Calculated properties

Compound & System & Functional & Remark & Electron effective mass [mₑ] \\
\hline
MoSe₂ & two-dimensional structure & LDA & doubtful & 0.55 \\